First-principles data

crystal  case  theory  remark  ΔrH(298 K) [kJ mol⁻¹]
the gas-phase abstraction Pt(acac)2 + OH → Pt(CH3C(O)CHC(CH2)O)(acac) + H2O  acac: acetylacetonate  r²SCAN-D4//ωB97X-D3(BJ)  the same calculation in ωB97M-V missed its lab check on transition metals' reaction enthalpies  -109.7